Computed values

compound & system & method & remark & isotropic ¹⁴N hfcc [MHz] & dipolar hyperfine coupling T of ¹⁴N (A∥ = A_iso + 2T) [MHz] & C_Q(¹⁴N) [MHz] & Voronoi spin population of the atom [electrons] \\
\hline
β-Si3N4 & interstitial O atom, charge -1, spin 1/2, about Cs symmetry, nucleus: N with 3 Si at 1.74 to 1.75 Å, 2.5 Å from the atom with the most spin & PBEsol on HSE06 geometries & this charge is never the stable one & 5.00 & 4.37 & -2.05 & 0.078 \\